Simulation summary

According to rev-vdW-DF2, CH3CH(CH3)CH3 adsorbed on Al-terminated Ni2Al3(10-11) (remark: this method missed its lab check on binding energies) has a harmonic ΔG_ads at 200 °C, 10 Pa of 0.69 eV, a harmonic ΔG_ads at 300 °C, 10 Pa of 0.90 eV and a harmonic ΔG_ads at 400 °C, 10 Pa of 1.12 eV.